Simulation summary

Formula; Space group; Case; Theory; Result
tetragonal NbRhAu; I4mm; neutral point defect Vac_Nb, 27-atom supercell; DFT (PBEsol); D(E) averaged from about 0.4 eV below to about 0.4 eV above EF 0.547 states/eV per atom
monoclinic Mg2V2O7; C2/m; (110) face, thickness t = 5.0 Å; MS1; valence band maximum below the vacuum level 7.66 eV
tetragonal Nb3Si2; P4/mbm; point defect Fe_Nb (4-fold site), 16.7% Fe doping; r2SCAN meta-GGA; "D(E) averaged from about 0.4 eV below to about 0.4 eV above EF 0.516 states/eV per atom; near-EF spin polarization -6.23 %; total magnetic moment per cell 3.374 μB; largest local magnetic moment (spin contribution) 2.923 μB"
tetragonal FeRhPd; P4/nmm; -; HSE06 hybrid DFT; computed VBM–CBM gap 0.00 eV